Computed values

HISS run on N_O + H near the interface of amorphous SiO₂ on amorphous InGaZnO₄, 3.0 Å from interface 1 on the amorphous InGaZnO₄ side (remark: one site in one model; a metastable level in HSE06; the glass itself may hold the carrier; the passivant doesn't stay bonded at the defect; includes a wider rearrangement of the stack; an unsure charge correction; its depth differs with its charge; the same calculation in HSE06 missed its lab check) finished: ε(+4/+3) − E_VBM, a-InGaZnO₄ = 3.53 eV
transition-state theory with Eckart tunneling on r²SCAN-D4//ωB97X-D3(BJ) run on gas-phase protolysis WH2Cp2 + CH3CH2OH → WH(CH3CH2O)Cp2 + H2 (remark: the same calculation in ωB97M-V missed its lab check on rates) finished: decadic logarithm of the reaction rate constant in cm³ per molecule per second at 100 °C in the high-pressure limit = -42.5, decadic logarithm of the reaction rate constant in cm³ per molecule per second at 200 °C in the high-pressure limit = -36.7, decadic logarithm of the reaction rate constant in cm³ per molecule per second at 300 °C in the high-pressure limit = -32.9, decadic logarithm of the reaction rate constant in cm³ per molecule per second at 400 °C in the high-pressure limit = -30.1
HSE06 on r²SCAN geometries run on one Mn atom dissolved in the fluorosilicate dielectric (SiOF) with 7% F, q = 0, ensemble mean over amorphous models, lowest-energy site in each (remark: not checked against measurements; the glass is a bond-switching model) finished: solution energy (atomic Mn reference) = -0.73 eV
DFT-r2SCAN run on interstitial O in amorphous InGaZnO4, at a site where it rests at charge 0 as a peroxide ion, with O bonded to Ga at 1.86 Å, Ga at 2.25 Å, and O bonded to Zn at 1.92 Å (remark: a learned potential made the glass; not checked against measurements, and a related check on crystals missed; one site in one model; includes a lasting rearrangement of the glass) finished: E(0/2-) - E_VBM = 0.25 eV
DFT-r2SCAN run on amorphous Ga-Zn oxide (Ga:Zn = 2:1), O atom (bonded to 2 Ga and 1 Zn; 3.24 Å from the defect) at an O vacancy (charge 0; the missing O was bonded to 2 Ga and 1 Zn; nearest metals Ga at 1.4 Å, Ga at 1.7 Å, Zn at 2.1 Å, Ga at 3.5 Å and Ga at 3.8 Å) (remark: such values missed their lab check; a learned potential made the glass) finished: nuclear quadrupole coupling constant C_Q of ¹⁷O = 3.10 MHz, quadrupole asymmetry parameter η = 0.81
rev-vdW-DF2//r²SCAN+rVV10 run on Ge(111) whose outermost Ge atoms each hold one H, reaction Ge-H* + WF6 → Ge-WF5* + HF (ligand exchange on a hydrogen-ended surface), surface cell area 1.25 nm² (remark: not checked against measurements) finished: ΔE‡ (from the adsorbed state) = 1.64 eV, transition-state energy relative to the separated reactants = 1.39 eV, reverse barrier from the adsorbed products = 0.55 eV, energetic span δE, max(Ej − Ei) with state j after state i, desorption included = 1.64 eV
LAK on r²SCAN geometries run on 3C-SiC (F-43m) with O on 6.25% of the Si sites (3.0×10²¹ cm⁻³), periodic array of neutral dopants, at the undoped r2SCAN lattice, site symmetry mm2, no spin-orbit coupling (remark: not checked against measurements) finished: theoretical centroid of the lowest majority-spin in-gap impurity band above the VBM = 0.16 eV, theoretical lowest majority-spin in-gap impurity band, lower edge relative to the valence band maximum = -0.07 eV, theoretical top of the lowest majority-spin impurity band in the gap above the valence band edge = 0.36 eV, occupancy f of the lowest majority-spin impurity band (IB) in the gap = 100 %, O character of the lowest majority spin in-gap impurity band = 15 %, O-neighbor share of the lowest majority-spin in-gap impurity band = 44 %
HSE06 ΔSCF on r²SCAN+rVV10 geometries run on clean (101̄0) surface of AlN, C atom (in C4H12NSi; bonded to 3 H and N; one of 2 alike) of reacted SiMe2(NMe2)2 (split into C4H12NSi (on Al and N) and C2H6N (on Al)), coverage 1.08 × 10¹⁴ cm⁻² (remark: not checked against measurements; other products may be lower) finished: C 1s core-electron binding energy shift (ΔCEBE) from C with 3 H and one N as bonded neighbors in an isolated Me2Si(NMe2)2 molecule = -0.04 eV
DFT-r2SCAN run on ZrO₂(001) surface in P4₂/nmc, #137, tetragonal structure, 15.7 Å slab, cut between atomic planes 0.56 Å apart, with O outermost on both sides, reconstructed in a cell of 3.60 × 7.20 Å, for the O atom 1.84 Å below the outermost atom finished: q_Bader = -1.34 e, minimum O-Zr distance = 2.044 Å
HSE06 + transition-state theory with a kT/h prefactor run on O vacancy in the vicinity of the a-SiO₂/a-La₂O₃ interface, 5.9 Å into the amorphous SiO2 from interface 1, total charge 0, reaction: Si-Si + HF → Si-F + H-Si (remark: one path at one site in one model; an end point may not be fully relaxed; not checked against measurements) finished: log₁₀ of the forward reaction rate (s⁻¹) including zero-point energy at 125 °C = 1.6, log₁₀ of the forward reaction rate (s⁻¹) including zero-point energy at 400 °C = 6.5, log10 kr (s⁻¹, ZPE-corrected, T = 125 °C) = -19.9, log10 kr (s⁻¹, ZPE-corrected, T = 400 °C) = -6.3
DFT-HSE06 run on h-BN in P6₃/mmc, #194, vacancy–C defect pair (V_N–C_B), charge -1, S = 1/2, close to C1 site symmetry, experimental lattice parameters (remark: this charge is never the stable one) finished: total boron spin population = 0.18 electrons, total carbon spin population = 0.63 electrons, total nitrogen spin population = 0.19 electrons
r²SCAN+rVV10 on rev-vdW-DF2 geometries run on wurtzite ZnO, clean (101̄0) surface, ordered monolayer of the thiol C11H22S (R-SH → RS* + H*, R = undec-10-enyl, H* on a surface anion), grafting density 4.47 molecules/nm², 3 per simulation cell (remark: not checked against measurements) finished: ΔE_rxn per molecule (vs uncoated surface + gas, negative if favourable) = -2.71 eV